Calculated properties

compound	space group	functional	remark	mixing enthalpy with respect to P-6m2 TaNbN$_2$ and P-6m2 TaNbC$_2$ [meV/atom]
Ta$_2$Nb$_2$CN$_3$	P3m1	TPSS	doubtful: it includes the strain energy of another functional's geometry	-23.90